Y2H2ClI3 in P3m1, #156
functional: rVV10
elastic constant C33: 36.00 GPa
elastic constant C44: 7.51 GPa
Poisson's ratio (Hill average): 0.263

CaAsH in R3m, #160
functional: r2SCAN
elastic constant C33: 74.34 GPa
elastic constant C44: 33.56 GPa
Poisson's ratio (Hill average): 0.242
longitudinal speed of sound in a polycrystal: 4.809 km/s
transverse speed of sound in a polycrystal: 2.805 km/s
elastic Debye temperature: 346.2 K

barium lead phosphide (Ba4PbP) in P4/mmm, #123
functional: HSE06
elastic constant C33: 54.76 GPa
elastic constant C44: 7.21 GPa
highest zone-centre vibration of the computed cell: 171.4 cm⁻¹
Poisson's ratio (Hill average): 0.295
longitudinal speed of sound in a polycrystal: 2.836 km/s
transverse speed of sound in a polycrystal: 1.529 km/s

rutile-type tungsten dioxide
functional: r2SCAN
elastic constant C33: 538.7 GPa
elastic constant C44: 157.6 GPa
Poisson's ratio (Hill average): 0.284